Calculated properties

A Cl atom (in ClHSi; bonded to Si, and to Ir of the surface) of reacted SiH2Cl2 (split into ClHSi (on Ir and O), OH (with O from the slab, with no bond to the surface) and Cl (on Ir)) on Ir(111) with a quarter monolayer of O adsorbed at fcc hollows in a (2×2) pattern (surface coverage 0.98 nm⁻²) was studied in r2SCAN+rVV10 (remark: other products may be lower), where its Cl–Si bond length equals 2.21 Å, its Cl–Ir bond length to the surface equals 2.46 Å and its perpendicular height above the outermost heavy atom of the adsorbate-free substrate equals 1.2 Å.

Within r2SCAN+rVV10, a Cl atom (in C2H6ClSi; bonded to Si) of reacted SiMe2Cl2 (split into C2H6ClSi (on O) and Cl (with no bond to the surface)) on amorphous Al2O3 with 7.2 OH per nm² (coverage 0.90 per nm²) (remark: one small patch, and a learned potential made the glass; the surface is metastable, as it has a lower form; other products may be lower) is found to have a Cl–Si bond length of 2.06 Å and a perpendicular height above the outermost heavy atom of the adsorbate-free substrate of 2.4 Å.

Within r2SCAN+rVV10, a Cl atom (in Cl2Si; bonded to Si, and to Ru of the surface) of reacted SiCl4 (split into Cl2Si (on Ru) and 2 × Cl (on Al and Ru)) on bare RuAl(110) (coverage 1.00 per nm²) (remark: other products may be lower) is found to have a Cl–Si bond length of 2.15 Å, a Cl–Ru bond length to the surface of 2.56 Å and a perpendicular height above the outermost heavy atom of the adsorbate-free substrate of 2.6 Å.

Within r2SCAN+rVV10, a Cl atom (bonded to Si of the surface; one of 2 alike) of intact adsorbed InCl3 on bare Si(100), with buckled dimers (p(2×2)) (coverage 0.85 per nm²) (remark: partly dissociated, with a bond stretched by over 18%; at best metastable, as a reacted form is lower) is found to have a Cl–Si bond length to the surface of 2.14 Å and a perpendicular height above the outermost heavy atom of the adsorbate-free substrate of 1.5 Å.

A Cl atom (bonded to Si) of intact adsorbed SiH2Cl2 on (0001) face of ruthenium with 25% of its hcp hollows filled by oxygen in a 2×2 superstructure (surface coverage 0.99 nm⁻²) was studied in r2SCAN+rVV10 (remark: at best metastable, as a reacted form is lower), where its Cl–Si bond length equals 2.04 Å and its perpendicular height above the outermost heavy atom of the adsorbate-free substrate equals 4.3 Å.